Computed values

cobalt adatom on molybdenum (100)
functional: GGA-PBEsol
remark: functionals disagree on its spin
distance to the nearest Mo atom (at the easiest hop's saddle): 2.31 Å
height above the clean surface's outermost atom (at the easiest hop's saddle): 0.54 Å
Bader charge (at the easiest hop's saddle): -0.51 e
magnitude of its Hirshfeld spin moment (at the easiest hop's saddle): 0.00 μB